{"compound": "bare monoclinic ZrO2(-111)", "system": "ordered monolayer of the phosphonic acid C12H24F3O3P (R-PO(OH)2 → RPO3H* + H*, R = 12,12,12-trifluorododecyl, H* on a surface anion)", "method": "rev-vdW-DF2", "remark": "not checked against measurements; a small difference, which magnifies errors; at one density or more, a proton has passed between the heads, so the equation gives their average form; at one density or more, protons moved, so the layer isn't quite the equation's product", "differential reaction energy per molecule from 2.25 to 4.51 molecules/nm² (negative = favorable) [eV]": -2.4}
{"compound": "bare Ni(111) surface", "system": "ordered monolayer of the phosphonic acid C12H27O3P (R-PO(OH)2 → RPO3* + H2, R = dodecyl)", "method": "rev-vdW-DF2", "remark": "not checked against measurements; a small difference, which magnifies errors", "differential reaction energy per molecule from 3.21 to 3.85 molecules/nm² (negative = favorable) [eV]": 0.5, "differential reaction energy per molecule from 3.85 to 4.81 molecules/nm² (negative = favorable) [eV]": -3.0}
{"compound": "bare Ta(110) surface", "system": "ordered monolayer of the phosphonic acid C18H39O3P (R-PO(OH)2 → RPO3* + H2, R = octadecyl)", "method": "optB88-vdW on rev-vdW-DF2 geometries", "remark": "not checked against measurements; a small difference, which magnifies errors", "differential reaction energy per molecule from 3.72 to 4.35 molecules/nm² (negative = favorable) [eV]": -4.4, "differential reaction energy per molecule from 4.35 to 5.21 molecules/nm² (negative = favorable) [eV]": -4.6}
{"compound": "bare Ag(111) surface", "system": "ordered monolayer of the thiol C6HF5S (R-SH → RS* + ½ H2, R = pentafluorophenyl)", "method": "BEEF-vdW on rev-vdW-DF2 geometries", "remark": "not checked against measurements; without the metal adatoms that real thiolates bind; a small difference, which magnifies errors", "differential reaction energy per molecule from 2.78 to 3.47 molecules/nm² (negative = favorable) [eV]": -0.6, "differential reaction energy per molecule from 3.47 to 3.97 molecules/nm² (negative = favorable) [eV]": 0.0}